Q: What does rev-vdW-DF2+U give for CuSr$_2$O$_2$Br$_2$ (No. 139) ([001] axis strained uniaxially by +1.5%)?
A: The density of states within about 0.2 eV of the Fermi level is 0.118 states/eV per atom.

Task: estimate the GGA-PBEsol result for Ni$_2$RuSi (No. 225).
Answer: density of states within about 0.2 eV of the Fermi level 1.235 states/eV per atom and mean Fermi velocity 1.689 10⁵ m/s

Q: What does r2SCAN meta-GGA give for Al$_2$In$_2$NSb$_3$ (No. 160)?
A: The density of states within about 0.2 eV of the Fermi level is 0.140 states/eV per atom.

Q: What does DFT-LDA give for Si$_5$C$_3$Ge$_2$ (No. 160)?
A: The density of states within about 0.2 eV of the Fermi level is 0.231 states/eV per atom.

Task: estimate the AM05 result for Al$_2$NiCo (No. 4) ([100] axis strained uniaxially by -1%).
Answer: density of states within about 0.2 eV of the Fermi level 0.757 states/eV per atom

Task: estimate the r2SCAN meta-GGA result for V$_2$S$_5$ (No. 139).
Answer: density of states within about 0.2 eV of the Fermi level 0.624 states/eV per atom

Q: What does rSCAN give for FeB-type NiY (biaxial ε$_∥$ = +1.6%, (001) plane)?
A: The density of states within about 0.2 eV of the Fermi level is 0.700 states/eV per atom.

Task: estimate the vdW-DF-C09 result for ordered Hf$_{0.5}$Zr$_{0.5}$N (No. 129) (applied [100]–[001] shear of +2.4%).
Answer: density of states within about 0.2 eV of the Fermi level 0.296 states/eV per atom

Q: What does DFT-LDA give for PdLa$_2$O$_4$ (No. 139) (at the lattice parameters of La$_2$CuO$_4$)?
A: The density of states within about 0.2 eV of the Fermi level is 0.213 states/eV per atom.

Q: What does BLYP give for Ba2SnPbO6 (P4/mmm) (at 12 GPa)?
A: The density of states within about 0.2 eV of the Fermi level is 0.071 states/eV per atom.

Q: What does LAK give for Be2Ir4GaAl (R-3m)?
A: The density of states within about 0.2 eV of the Fermi level is 0.219 states/eV per atom.

Q: What does DFT-LDA give for WVO$_5$ (No. 107)?
A: The density of states within about 0.2 eV of the Fermi level is 0.313 states/eV per atom.

Measurements on WN (phase not stated) find a Young's modulus of 390 GPa (single crystal).
Task: estimate the GGA-PBE result for WN (No. 194).
Answer: density of states within about 0.2 eV of the Fermi level 0.407 states/eV per atom, mean Fermi velocity 7.963 10⁵ m/s, energy relative to the WC type structure -104.3 meV/atom, shear modulus (Hill average) 240.4 GPa, Young's modulus (Hill average) 596.9 GPa and Poisson's ratio (Hill average) 0.241

Q: What does GGA-PBE give for B2 ZrRu?
A: The density of states within about 0.2 eV of the Fermi level is 0.304 states/eV per atom and the mean Fermi velocity is 5.992 10⁵ m/s.

Q: What does GGA-PBE give for TaTiS3Te (P3m1) (at 0.5 GPa)?
A: The density of states within about 0.2 eV of the Fermi level is 0.524 states/eV per atom.

Task: estimate the optB88-vdW result for Al2AsN (Cm).
Answer: density of states within about 0.2 eV of the Fermi level 0.032 states/eV per atom

Task: estimate the GGA-PBEsol result for FeCoPtNi (Pmmm).
Answer: density of states within about 0.2 eV of the Fermi level 0.727 states/eV per atom, spin polarisation near the Fermi level -47.11 % and largest spin moment on one atom 2.885 μB

Experimentally, MnAs (NiAs type, P63/mmc) has an ordered moment of 3.4 μB (for Mn).
Q: What does r2SCAN meta-GGA give for MnAs (No. 62) (remark: doubtful: this method may have relaxed the cell to another structure than the given one)?
A: The density of states within about 0.2 eV of the Fermi level is 0.395 states/eV per atom, the spin polarisation near the Fermi level is 7.95 % and the largest spin moment on one atom is 3.775 μB.

Q: What does GGA-PBE give for V2WGe6 (C222)?
A: The density of states within about 0.2 eV of the Fermi level is 0.512 states/eV per atom.

In experiments on unstrained Fe3Sn (D0_19, P63/mmc), the ordered moment is 2.27 μB (for Fe, 77 K).
Task: estimate the GGA-PBEsol result for Fe3Sn (P63/mmc) (on the lattice of Fe3Ge).
Answer: density of states within about 0.2 eV of the Fermi level 0.704 states/eV per atom, spin polarisation near the Fermi level -30.23 % and largest spin moment on one atom 1.992 μB

Task: estimate the PW91 result for Al$_3$Zr$_4$ (No. 191).
Answer: density of states within about 0.2 eV of the Fermi level 0.528 states/eV per atom

Q: What does PBE+D3 give for yuanjiangite (SnAu)?
A: The density of states within about 0.2 eV of the Fermi level is 0.334 states/eV per atom and the mean Fermi velocity is 11.47 10⁵ m/s.

Task: estimate the r2SCAN meta-GGA result for Ta$_3$Zr$_2$N$_5$ (No. 166) (at a pressure of 20 GPa).
Answer: density of states within about 0.2 eV of the Fermi level 0.359 states/eV per atom

Q: What does r2SCAN meta-GGA give for NiCo$_2$RuSi$_4$ (No. 166)?
A: The density of states within about 0.2 eV of the Fermi level is 0.368 states/eV per atom.

Task: estimate the PBEsol+SOC result for B2 YMg.
Answer: density of states within about 0.2 eV of the Fermi level 1.310 states/eV per atom and mean Fermi velocity 2.973 10⁵ m/s

Task: estimate the MS2 result for Fe$_2$ScY$_4$Mg (No. 166).
Answer: density of states within about 0.2 eV of the Fermi level 1.071 states/eV per atom, spin polarisation near the Fermi level -29.38 % and largest spin moment on one atom 2.676 μB

Q: What does MS2 give for Mo (at a pressure of 1.5 GPa)?
A: The density of states within about 0.2 eV of the Fermi level is 0.586 states/eV per atom and the mean Fermi velocity is 8.219 10⁵ m/s.

Task: estimate the GGA-PBE result for TaHfSi$_2$ (No. 166) ([11$\bar{2}$0] axis strained uniaxially by +2%).
Answer: density of states within about 0.2 eV of the Fermi level 0.546 states/eV per atom, mean Fermi velocity 4.654 10⁵ m/s, energy relative to the unstrained cell 2.222 meV/atom and uniaxial stress, positive in tension 2.037 GPa

Q: What does WC give for Nb2CGe (P63/mmc) (on the lattice of Nb2CIn)?
A: The density of states within about 0.2 eV of the Fermi level is 0.534 states/eV per atom.

Task: estimate the SCAN result for AlB2-type MoB$_2$ (applied [0001]–[11$\bar{2}$0] shear of +2.25%).
Answer: density of states within about 0.2 eV of the Fermi level 0.470 states/eV per atom, mean Fermi velocity 6.767 10⁵ m/s, energy relative to the unstrained cell 1.976 meV/atom and shear stress 3.264 GPa

Q: What does GGA-PBE give for δ-Bi$_2$O$_3$ (No. 224) (remark: doubtful)?
A: The density of states within about 0.2 eV of the Fermi level is 0.372 states/eV per atom.

Q: What does AM05 give for W$_2$HfN$_3$ (No. 164)?
A: The density of states within about 0.2 eV of the Fermi level is 0.401 states/eV per atom.